Computed values

Task: estimate the DD-r2SCAN + one-dimensional multiphonon theory with HSE06 coupling result for N replacing O in anatase (TiO2) (overall spin moment 1 μB when the defect charge is 0, 0 μB when it is -1) (remark: one charge is never the lowest (negative U); other routes probably dominate; depends on where the coupling is taken; such values missed their lab check badly, and real capture can be far faster).
Answer: σn (direct multiphonon, 300 K, q = 0) 1.7e-19 cm²

Task: estimate the r2SCAN + one-dimensional multiphonon theory with HSE06 coupling result for Ni in an interstitial position in monoclinic HfO2 (overall spin moment 0 μB when the defect charge is +2, 1 μB when it is +1) (remark: from an extrapolated curve; other routes probably dominate; depends on where the coupling is taken; such values missed their lab check badly, and real capture can be far faster).
Answer: σn (direct multiphonon, 300 K, q = +2) 1.9e-21 cm²

Task: estimate the HSE06 + one-dimensional multiphonon theory result for a vacant Ga site next to F replacing O in monoclinic Ga2O3 (4 O around the Ga site (mean 1.84 Å) and 3 Ga around the O site (mean 1.91 Å), M = 3 μ_B for charge +1, 2 μ_B for charge 0, charge 0 in its metastable form) (remark: the spin is unsure; from an extrapolated curve; other routes probably dominate; such values missed their lab check badly, and real capture can be far faster).
Answer: σn (direct multiphonon, 300 K, q = +1) 3.3e-21 cm², σn (direct multiphonon, 150 K, q = +1) 3.9e-22 cm², σn (direct multiphonon, 450 K, q = +1) 3.5e-20 cm², direct multiphonon rate coefficient for electron capture at T = 300 K into the defect with initial charge q = +1 7.4e-14 cm³/s and thermal activation energy of σn near 300 K, electron capture at q = +1 0.13 eV

Task: estimate the r2SCAN + one-dimensional multiphonon theory with HSE06 coupling result for Re replacing Al in 2H-AlN (overall spin moment 1 μB when the defect charge is +1, 0 μB when it is 0) (remark: other routes probably dominate; such values missed their lab check badly, and real capture can be far faster).
Answer: σn (direct multiphonon, 300 K, q = +1) 5.2e-23 cm²

Q: What does r2SCAN + one-dimensional multiphonon theory with HSE06 coupling give for Sb replacing Hf in ordered Hf0.5Zr0.5O2 (Pc) (N↑ − N↓ equivalent to 1 μB at q = -2 and 0 μB at q = -3, higher-lying local minimum at q = -2) (remark: one charge is never the lowest (negative U); the same atoms are lower as another defect; such values missed their lab check badly, and real capture can be far faster)?
A: The σn (direct multiphonon, 300 K, q = -2) is 2.6e-19 cm².

Q: What does DD-r2SCAN + one-dimensional multiphonon theory with HSE06 coupling give for a vacant C site next to a Si antisite on the C site in 4H-SiC (kk configuration on C sites, total magnetic moment 1 μ_B for q = -1 and 0 μ_B for q = -2) (remark: the same atoms are lower as another defect; it has rearranged away from the named sites; the carrier changes its orbital on the way; one vibration describes it poorly; from an extrapolated curve; other routes probably dominate; such values missed their lab check badly, and real capture can be far faster)?
A: The hole capture cross-section σp at 300 K via direct multiphonon emission, defect charge q = -2 before capture is 6.7e-22 cm².

Task: estimate the HSE06 + one-dimensional multiphonon theory result for a vacant Zn site next to W replacing In in InGaZnO4 (indium gallium zinc oxide) (P2/m) (cation-ordered model, 6-fold O-coordinated In site, mean neighbour distance 2.19 Å, spin moment 1 μB at charge +2 and 0 μB at charge +1) (remark: the carrier changes its orbital on the way; other routes probably dominate; such values missed their lab check badly, and real capture can be far faster).
Answer: σn (direct multiphonon, 300 K, q = +2) 8.2e-20 cm², σn (direct multiphonon, 150 K, q = +2) 9.7e-21 cm², σn (direct multiphonon, 450 K, q = +2) 4.2e-19 cm², direct multiphonon rate coefficient for electron capture at T = 300 K into the defect with initial charge q = +2 1.9e-12 cm³/s and thermal activation energy of σn near 300 K, electron capture at q = +2 0.10 eV

Q: What does DD-r2SCAN + one-dimensional multiphonon theory with HSE06 coupling give for As replacing O in baddeleyite (ZrO2) (O site with Zr coordination number 4 and average bond distance 2.21 Å, supercell moment 0 μB for charge +5, 1 μB for charge +4, metastable atomic arrangement for charge +5) (remark: it has rearranged away from the named sites; one charge is never the lowest (negative U); an unsure charge correction; the carrier changes its orbital on the way; the host also self-traps holes; the repulsion is overstated; such values missed their lab check badly, and real capture can be far faster)?
A: The hole capture cross-section σp at 300 K via direct multiphonon emission, defect charge q = +4 before capture is 2.3e-23 cm².

Q: What does r2SCAN + one-dimensional multiphonon theory with HSE06 coupling give for Mn replacing Ga next to Ge replacing Ga in α-GaN (overall spin moment 3 μB when the defect charge is +2, 4 μB when it is +1) (remark: the pair isn't bound at some charges; such values missed their lab check badly, and real capture can be far faster)?
A: The hole capture cross-section σp at 300 K via direct multiphonon emission, defect charge q = +1 before capture is 7.5e-17 cm².

Q: What does HISS + one-dimensional multiphonon theory with HSE06 coupling give for Os replacing Zn in zincite (ZnO) (N↑ − N↓ equivalent to 2 μB at q = +2 and 3 μB at q = +1, higher-lying local minimum at q = +2) (remark: a lower electronic state was found; the spin is unsure; from an extrapolated curve; other routes probably dominate; near or past the s-wave limit, so it only shows fast capture; such values missed their lab check badly, and real capture can be far faster)?
A: The σn (direct multiphonon, 300 K, q = +2) is 5.9e-13 cm².

Q: What does HSE06 + one-dimensional multiphonon theory give for C on O's site in alpha-Al2O3 (R-3c) (net spin 0 μB at charge +4 and 1 μB at charge +3) (remark: it has rearranged away from the named sites; the same atoms are lower as another defect; an unsure charge correction; the repulsion is overstated; such values missed their lab check badly, and real capture can be far faster)?
A: The hole capture cross-section σp at 300 K via direct multiphonon emission, defect charge q = +3 before capture is 3.5e-22 cm², the hole capture cross-section σp at 150 K via direct multiphonon emission, defect charge q = +3 before capture is 2.4e-24 cm², the hole capture cross-section σp at 450 K via direct multiphonon emission, defect charge q = +3 before capture is 3.4e-21 cm², the Cp (300 K, direct multiphonon capture, defect charge q = +3 before capture) is 2.8e-15 cm³/s and the activation energy of the hole capture cross section near 300 K for charge state +3 is 0.16 eV.

Task: estimate the HISS + one-dimensional multiphonon theory with HSE06 coupling result for O in an interstitial position next to O replacing N in beta-Si3N4 (3-fold Si-coordinated N site, mean distance 1.73 Å, total magnetic moment 1 μB for q = 0 and 0 μB for q = -1) (remark: from an extrapolated curve; near or past the s-wave limit, so it only shows fast capture; such values missed their lab check badly, and real capture can be far faster).
Answer: hole capture cross-section σp at 300 K via direct multiphonon emission, defect charge q = -1 before capture 2.9e-13 cm²